Computed values

Crystal	Space group	System	Functional	Remark	Formation energy with Fermi level in mid gap [eV]
zinc-blende indium antimonide	-	antimony vacancy, in the growth limit that most favours this defect	r2SCAN+rVV10 with HSE06 band edges	further charges may be stable	2.10
Sr3Mg2Cu2As4	P-3m1	lithium on the strontium site, growth environment most conducive to this defect, lattice site 2c (0, 0, 0.27)	r2SCAN with HSE06 band edges	-	0.18
CdZn4Se5	R3m	interstitial Zn, in the growth that favours it most	r2SCAN with HSE06 band edges	further charges may be stable	1.11
Zn2AlO2N	Cmc21	Al vacancy, in equilibrium with the phases into which the crystal would decompose	r2SCAN with HSE06 band edges	further charges may be stable	6.09
Sr2ScSbO6	P21/c	hydrogen interstitial, in the growth limit that most favours this defect	r2SCAN with HSE06 band edges	-	1.32
hexagonal magnesium boron nitride	-	hydrogen interstitial, in the growth limit that most favours this defect	r2SCAN with HSE06 band edges	-	0.38
CdZnTe2	R3m	hydrogen interstitial, in the growth limit that most favours this defect	r2SCAN+rVV10 with HSE06 band edges	-	2.07
Ca2AuSb	Fm-3m	calcium vacancy, in the growth limit that most favours this defect	r2SCAN+rVV10 with HSE06 band edges	-	0.31
AgMgGaSe3	Cm	selenium vacancy, Wyckoff position 2a at (0.5, 0, 0.72), chemical potentials most favourable to the defect	r2SCAN+rVV10 with HSE06 band edges	-	1.60
HfO2	Pca21	interstitial Na, in the growth that favours it most	r2SCAN with HSE06 band edges	further charges may be stable	2.32
BaSc2Te4	Pnma	hydrogen interstitial, in the growth limit that most favours this defect	r2SCAN+rVV10 with HSE06 band edges	-	1.90
SbO2F	Cc	oxygen antisite on the fluorine site, reservoirs: phases into which the host would decompose	r2SCAN with HSE06 band edges	further charges may be stable	1.43